{"compound": "monoclinic ZrO2", "space_group": "P21/c", "system": "Mg on Zr's site next to Ta on Zr's site, charge -1", "method": "DFT (r2SCAN)", "remark": "such values missed their lab check, which had only other elements", "initial-state Zr 3d binding-energy shift from the perfect crystal (one atom 3.1 Å from the defect's centre) [eV]": -0.07, "initial-state Zr 3d binding-energy shift from the perfect crystal (one atom 4.3 Å from the defect's centre) [eV]": -0.35, "initial-state Zr 3d binding-energy shift from the perfect crystal (one atom 4.5 Å from the defect's centre) [eV]": -0.34}
{"compound": "C substituting for Si at the metastable form of the coincidence interface of Si-terminated NiSi2(111) with O-terminated α-quartz SiO2(0001)", "system": "0.88 nm² of interface per solute atom, surface cell ratio 7:4, relative rotation 19.1°, residual SiO2 strain 2.4% / 2.4%", "method": "DFT-PBEsol", "remark": "the same calculation in r2SCAN missed its lab check; an idealized interface, with no sites tried inside the SiO2; the partner has distorted; the clean interface may be only metastable; a lower, rearranged form isn't counted; may depend strongly on the coverage; the conductor would break within itself first; the fracture surfaces are metastable; the bare oxygen-rich face may have a lower form", "Rice-Wang change in the work of separation per solute atom (negative if embrittling) (solute on the NiSi2 fracture surface) [eV]": -0.20}
{"compound": "NZr", "space_group": "Fm-3m", "system": "under uniaxial tension along [111], all other stress components relaxed", "method": "DFT (r2SCAN)", "remark": "not checked against measurements; approximate; only a few wavevectors were tested", "true stress at the first instability (by a soft phonon) [GPa]": 58.8, "engineering tensile strain at the first instability [%]": 19.0}
{"compound": "(Al, V) co-doped monoclinic HfO2 (P21/c) with 9.38% Al and 9.38% V on the cation sites", "system": "zero stress, one Hf26Al3V3O64 special quasirandom structure (SQS)", "method": "DFT (LDA)", "remark": "not checked against measurements", "energy relative to the polar Pca21 phase [meV per formula unit]": -50.5}
{"compound": "clean GaAs(110) slab", "system": "surface Ga atom (bonded to 3 As, and to C of the adsorbate; 0.3 Å below the adsorbate-free surface's top heavy atom) beside intact adsorbed AlMe3, surface coverage 0.74 nm⁻²", "method": "HSE06 ΔSCF on r²SCAN+rVV10 geometries", "remark": "its lab check passed, but had no case like this; its calibration, in a metal, may not carry over", "core-level Ga 2p3/2 binding energy (from the vacuum level of the adsorbate-free surface, calibrated to one measured line) [eV]": 1121.47}
{"compound": "gaseous SnMe2(NH2)2", "system": "name: diamidodimethyltin", "method": "binary-encounter-Bethe (BEB) theory on G0W0 levels//ωB97X-D3(BJ)", "remark": "not checked against measurements", "electron energy at the peak of the ionization cross section [eV]": 70}
{"compound": "W-site Zn in amorphous W4N", "system": "averaged over sites", "method": "DFT (r2SCAN)", "remark": "not checked against measurements; a learned potential made the glass; only 2 sites gave a value; sites were chosen for an easy hop of the host's atom", "binding energy to a neighbouring W vacancy (positive if they attract) [eV]": 0.06, "barrier to hop into a neighbouring W vacancy [eV]": 0.36, "activation energy of the vacancy hop relative to W's own (barrier difference less binding) [eV]": -0.64}
{"compound": "MoSi2", "space_group": "I4/mmm", "system": "free-standing 2 nm diameter [110] nanowire, 106 atoms per repeat, as Mo36Si70, 300 K, current along the wire", "method": "DFT (r2SCAN)", "remark": "not checked against measurements; magnetic here, unlike the bulk, perhaps spuriously; functionals differ widely on its moments; its moments gain little, and may vanish with more k-points; the k-mesh may miscount a channel", "ballistic conductance [G₀]": 8.32, "ballistic conductance per cross-sectional area [×10¹⁵ S/m²]": 0.206, "ratio to the bulk's ballistic conductance per area": 1.83, "ratio to the bulk's conductivity (at the same constant relaxation time)": 1.04, "share of the ballistic conductance in the majority spin channel [%]": 54}
{"compound": "Si(100)-(2×1) with the dangling bond of every dimer atom saturated by one F", "system": "Ta atom (in C8H24N4Ta; bonded to 4 N, and to F of the surface) of reacted Ta(NMe2)5 (split into C8H24FN4Ta (with F from the slab, with no bond to the surface) and C2H6N (on Si)), surface coverage 0.85 nm⁻²", "method": "HSE06 ΔSCF on r²SCAN+rVV10 geometries", "remark": "its lab check passed, but had no case like this; its calibration, in a metal, may not carry over; other products may be lower; less sure for a transition metal in a compound", "core-level Ta 4f7/2 binding energy (from the vacuum level of the adsorbate-free surface, calibrated to one measured line) [eV]": 30.30}
{"compound": "gas-phase protonolysis Rh(Me-amd)(CO)2 + PH3 → Rh(PH2)(CO)2 + HMe-amd", "system": "HMe-amd: N,N'-dimethylacetamidine, Me-amd: N,N'-dimethylacetamidinate", "method": "transition-state theory with Eckart tunneling on PW6B95-D3(BJ)//ωB97X-D3(BJ)", "remark": "the same calculation in ωB97M-V missed its lab check on rates", "log10 of the rate constant in cm³ molecule⁻¹ s⁻¹ (100 °C, high-pressure limit)": -19.6, "log10 of the rate constant in cm³ molecule⁻¹ s⁻¹ (200 °C, high-pressure limit)": -18.4, "log10 of the rate constant in cm³ molecule⁻¹ s⁻¹ (300 °C, high-pressure limit)": -17.6, "log10 of the rate constant in cm³ molecule⁻¹ s⁻¹ (400 °C, high-pressure limit)": -17.0}
{"compound": "second transition state in the aqueous cleavage of the Si-O bond of Si(OH)3-OH by HF2⁻", "system": "2 further explicit waters, etchant at 1 mol/L, associative path; at this point: Si-O breaks and H transfer", "method": "B3LYP-D4/C-PCM", "Si-O distance (bond to the leaving group) [Å]": 1.999, "magnitude of the imaginary frequency [cm-1]": 79}
{"compound": "Si-doped wurtzite AlN with Si on 6.25% of cation sites and charge-compensating vacancies on 2.08% of cation sites", "system": "film orientation (0001), biaxial strain +2%, one Al44Si3N48 SQS, switching path: uniform, via layered hexagonal", "method": "r²SCAN+rVV10", "remark": "not checked against measurements", "switching barrier [meV per formula unit]": 270.4, "energy of the reversed state relative to the start, with the dopants left in place [meV per formula unit]": -0.3, "spontaneous polarization (half the charge switched along c) [μC/cm²]": 127.3}
{"compound": "HfO4Zr", "space_group": "Pc", "system": "Ga_Hf-W_Hf complex, polar orthorhombic phase, Hf and Zr in alternate (001) planes, charge -1, spin 1, about C1 symmetry, nucleus: O with 1 W at 2.05 Å, 1 Hf at 2.11 Å and 1 Zr at 2.15 Å, 2.05 Å from the atom with the most spin", "method": "DD-PBE0 on HSE06 geometries", "isotropic ¹⁷O hyperfine coupling a [MHz]": 2.45, "axial ¹⁷O hyperfine coupling b (A∥ = a + 2b) [MHz]": 2.29, "quadrupole coupling eQVzz/h of ¹⁷O [MHz]": 2.63, "net spin on the atom (in its Voronoi cell) [electrons]": 0.079}
{"compound": "iodine-doped CdTe (F-43m) with a dopant concentration of 2.3×10²⁰ atoms/cm³ (1.56% of the tellurium replaced)", "system": "neutral dopants in a periodic supercell, lattice constants fixed at the undoped r2SCAN+rVV10 values, without SOC", "method": "DFT (r2SCAN)", "remark": "not checked against measurements", "band velocity relative to the undoped band's (corrected for the array's band folding, at the Fermi surface)": 0.99, "spectral weight kept by the unfolded band (at the Fermi surface) [%]": 98, "share of the band on I (at the Fermi surface) [%]": 0.9, "share of the band on the replaced atom before doping (at the Fermi surface) [%]": 0.9}
{"compound": "α-quartz O2Si", "space_group": "P3_221", "system": "As_Si-C_O complex, overall spin moment 1 μB when the defect charge is 0, 0 μB when it is -1", "method": "DD-r²SCAN", "remark": "it has rearranged away from the named sites", "transition level above valence band (0/-1) [eV]": 7.12, "transition level below conduction band (0/-1) [eV]": 3.46}
{"compound": "amorphous In2O3", "system": "In atom (neighbours O at 2.08, 2.10, 2.16 and 2.20 Å; H at 1.88 Å; nearest metal In at 3.23 Å; 1.88 Å from the defect) at an O vacancy holding one H (charge +1; as H on metal; the missing O was bonded to 3 In; nearest metals In at 2.1 Å, In at 2.2 Å, In at 2.3 Å, In at 3.1 Å and In at 3.2 Å)", "method": "r²SCAN ΔSCF", "remark": "not checked against measurements; a learned potential made the glass; without the cell's charged background, about 0.2 eV higher per unit of positive charge", "core-level In 3d binding-energy shift (relative to its element's mean in the defect-free film) [eV]": 0.06}
{"compound": "SiHCl3(a) → SiHCl2(a) + Cl(a) on Si-terminated NbSi2(10-12) predosed to a coverage of 11.7 F atoms/nm²", "system": "in-plane cell area 1.53 nm²", "method": "harmonic transition-state theory on optB88-vdW//rev-vdW-DF2", "remark": "the same calculation in rev-vdW-DF2 missed its lab check on clean surfaces' barriers; the surface itself rearranges; the layer rearranges into a lower form than its reference; the layer has a lower arrangement that the search missed; the barrier may be too high, as the path starts above the reactants' lowest state; counts from the reactant's rearranged layer; the top may be too high, as its layer is in a higher form than the reactant's; may include a further rebuilding of the surface", "log10 of the forward rate constant in s⁻¹ (200 °C)": -4.4, "log10 of the forward rate constant in s⁻¹ (300 °C)": -1.5, "log10 of the forward rate constant in s⁻¹ (400 °C)": 0.5}
{"compound": "amorphous In-Ga-O with In:Ga = 1:1", "system": "O atom (bonded to 1 In and 2 Ga; 3.98 Å from the defect) at an O vacancy holding two H (charge +2; as one H on metal and a hydroxyl; the missing O was bonded to 3 In and 1 Ga; nearest metals In at 2.0 Å, In at 2.2 Å, Ga at 2.4 Å, In at 2.8 Å and In at 3.8 Å)", "method": "LAK on r²SCAN geometries", "remark": "such values missed their lab check; a learned potential made the glass", "quadrupole coupling C_Q of ¹⁷O [MHz]": 5.34}
{"compound": "LaF3 (0001) surface", "system": "ligand transfer F* + TiBr4 → Br* + TiFBr3, which hands Br to a top La atom (originally bonded to 9 F), surface area of 1.33 nm² per cell", "method": "r²SCAN+rVV10", "remark": "other bonds change too", "length of the new Br-La bond in the product [Å]": 3.08}
{"compound": "amorphous HfO2 with 6.7 OH per nm²", "system": "C atom (in a molecule with no bond to the surface; bonded to 3 C and Ru; one of 2 alike) of intact adsorbed Ru(EtCp)2, coverage 0.84 per nm²", "method": "HSE06 ΔSCF on r²SCAN+rVV10 geometries", "remark": "not checked against measurements; one small patch, and a learned potential made the glass", "core-level C 1s binding-energy shift (relative to C bonded to 3 C and Ru in gaseous Ru(EtCp)2) [eV]": -0.67}
{"compound": "4H-CSi", "system": "B_Si-C_Si complex, 4H polytype, charge 0, C1 symmetry, local vibrational mode: the highest of 5 found about its light atoms, mostly of atoms other than the defect's C and B, in a phonon gap", "method": "DFT (r2SCAN)", "remark": "further local modes may be missing", "share of the mode's kinetic energy (on a C 1.68 Å from the defect's C)": 0.29, "share of the mode's kinetic energy (on a C 1.69 Å from the defect's C, the higher in share of 2 such)": 0.08, "share of the mode's kinetic energy (on a C 1.64 Å from the defect's B, the higher in share of 2 such)": 0.08, "share of the mode's kinetic energy (on a C 1.69 Å from the defect's C, the lower in share of 2 such)": 0.06, "share of the mode's kinetic energy (on a C 1.64 Å from the defect's B, the lower in share of 2 such)": 0.05, "share of the mode's kinetic energy (on the defect's C)": 0.04}
{"compound": "unmodified NiAl (110) surface", "system": "ordered monolayer of the amine C8H19N (R-NH2 → RNH2*, R = octyl), grafting density 4.33 molecules/nm², 1 per simulation cell", "method": "rev-vdW-DF2", "remark": "not checked against measurements", "reaction energy per molecule (from the uncoated surface and the gas, negative if favourable) [eV]": -1.36, "reaction energy per area (from the uncoated surface and the gas, negative if favourable) [eV/nm²]": -5.9, "work function of the uncoated surface [eV]": 4.97}
{"compound": "OH⁻-mediated Si–N bond breaking in the Si(OH)3-NHSiH3 cluster model of silicon nitride in water", "system": "1 further explicit water, etchant at 1 mol/L, associative path", "method": "PBE0-D3(BJ)/SMD//B3LYP-D4", "remark": "this method missed its lab check; with so few waters the separated reactants lie too high, so the etchant seems too reactive", "Gibbs energy of the reactant complex relative to the separated reactants (25 °C) [kJ/mol]": -27.2, "Gibbs energy of the first transition state relative to the separated reactants (Si-O forms and H transfer, 25 °C) [kJ/mol]": 27.5, "Gibbs energy of the first intermediate relative to the separated reactants (adduct, 25 °C) [kJ/mol]": -8.8, "Gibbs energy of the second transition state relative to the separated reactants (H transfer, 25 °C) [kJ/mol]": 24.1, "Gibbs energy of the second intermediate relative to the separated reactants (adduct, 25 °C) [kJ/mol]": 25.8, "Gibbs energy of the product complex relative to the separated reactants (25 °C) [kJ/mol]": -51.4}
{"compound": "gaseous Nb(iPr)Cl4⁺", "system": "doublet, cation of: tetrachloro(isopropyl)niobium", "method": "ωB97X-D3(BJ)", "zero-point energy [eV]": 2.665}